compound & space group & system & functional & remark & energy difference ΔE with respect to the P-3m1 arrangement having 25% dissimilar-atom pairs [meV per atom] \\
\hline
ordered PtS$_{0.5}$Se$_{1.5}$ & P-3m1 & P-3m1 chemical order, 12% hetero-pairs & MACE-MPA-0 (machine-learned potential) & doubtful: it includes the strain energy of another functional's geometry & 8.876 \\
zirconium molybdenum nitride ZrMoN$_2$ & Pmma & - & r²SCAN & doubtful: it includes the strain energy of another functional's geometry & -76.84 \\